Computed values

## Ru2IrZn6Pd3 (Cmmm)
vdW-DF-C09 results
remark: doubtful: it includes the strain energy of another functional's geometry
ΔHf: -0.3 eV atom⁻¹

## ZrPtSe2Te2 (P3m1), +1.5% [11-20] uniaxial strain
rVV10 results
electronic density of states near the Fermi level (within about 0.2 eV): 0.236 states/eV per atom
E(ε) − E(0): 1.526 meV atom⁻¹
axial stress under uniaxial loading (tensile positive): 1.255 GPa